Calculated properties

crystal & space group & method & calculated E_g [eV] \\
\hline
In2SnS5 & P1 & HSE06 & 2.37 \\